First-principles data

1. AlAs2In2N [#44], sheared by +2.4% between the [001] and [010] axes: PBEsol calculated bandgap 0.0 eV
2. ordered Hf0.5Ti0.5N [#187]: LAK calculated bandgap 0.0 eV
3. Ge2SSe, sheet: HSE06 calculated bandgap 1.5 eV
4. InGa5N6 [Cm]: RPBE calculated bandgap 1.2 eV